Calculated properties

compound; space group; case; theory; remark; result
triclinic ordered Ga1.75Al0.25O3; P-1; oxygen self-interstitial; r2SCAN with HSE06 band edges; further charges may be stable; "unpaired electrons (charge +2) 2; unpaired electrons (charge +1) 1; unpaired electrons (charge 0) 0.00; unpaired electrons (charge -2) 0.00"
SnS2; R-3m; Sn vacancy, site 6c at 0 0 0.44; r2SCAN+rVV10 with HSE06 band edges; -; "unpaired electrons (charge +4) 0.00; unpaired electrons (charge +2) 0.00; unpaired electrons (charge +1) 1; unpaired electrons (charge 0) 0.00; unpaired electrons (charge -4) 0.00"